First-principles data

- tetragonal HfCoMnSi2 [#119]: DFT-PBEsol computed band gap 0.00 eV
- orthorhombic CdSn2S3 [#65], Cmmm order: hybrid DFT (HSE06) (remark: doubtful: it includes the strain energy of another functional's geometry) energy relative to the ordered I4/mmm structure 22.81 meV per atom
- trigonal Sn2VSe6 [#162]: DFT (r2SCAN) (remark: not the ground state; doubtful: it includes the strain energy of another functional's geometry) formation energy from the elements -0.48 eV/atom
- rock-salt NbC [Fm-3m], +0.8% biaxial strain in the (110) plane: DFT-PBEsol density of electronic states g(E) within roughly 0.2 eV on either side of the Fermi level 0.364 states/eV per atom, Fermi velocity averaged over the Fermi surface 8.067 10⁵ m/s, elastic strain energy 2.818 meV per atom, ⟨σ_∥⟩ (tension positive) 5.161 GPa
- cubic NiRuMoNb [#216]: DFT-PBEsol atomic volume 14.2 A^3/atom
- trigonal Al3Ga3In2As8 [#156]: DFT-PBEsol computed band gap 0.26 eV
- CoSc2O [R-3m]: AM05 density of electronic states g(E) within roughly 0.2 eV on either side of the Fermi level 0.689 states/eV per atom, Fermi velocity averaged over the Fermi surface 3.071 10⁵ m/s
- monoclinic C7H6Cl4N2O2 [#9], at 8 GPa: HSE06+D3 computed band gap 3.75 eV
- Ba4BiO6 [R-3c]: HSE12s+SOC atomic volume 18.8 A^3/atom
- tetragonal Co2LaAs2 [#139]: DFT-PBEsol density of electronic states g(E) within roughly 0.2 eV on either side of the Fermi level 0.546 states/eV per atom, spin polarisation near the Fermi level -2.42 %, largest local spin magnetic moment μ_spin 0.786 μ_B, orbital magnetic moment of the most magnetic element 0.056 μ_B
- monoclinic Hf2CN [#12]: DFT-PBEsol real refractive index (589 nm) 1.252, real refractive index (193 nm) 2.405
- Ti2Br5Cl [Amm2]: rVV10 (remark: without LO-TO splitting) top zone-centre optical mode 326 cm-1